derived from harmonic phonons (r2SCAN+U, with PBEsol+U's Born charges) predicts that O3-lithium chromium oxide has a volumetric specific heat at 298 K from r2SCAN+U harmonic phonons of 3.46 MJ/(m³·K).
derived from harmonic phonons (r2SCAN+U, with PBEsol+U's Born charges) gives post-spinel magnesium manganite in Pbcm a volumetric specific heat at 298 K from r2SCAN+U harmonic phonons of 3.22 MJ/(m³·K).
derived from harmonic phonons (r2SCAN+U, with PBEsol+U's Born charges) predicts that Li2CrO3 in C2/c has a volumetric specific heat at 298 K from r2SCAN+U harmonic phonons of 3.66 MJ/(m³·K).
derived from harmonic phonons (r2SCAN+U, with PBEsol+U's Born charges) predicts that rock-salt CoO in Fm-3m has a volumetric specific heat at 298 K from r2SCAN+U harmonic phonons of 3.57 MJ/(m³·K).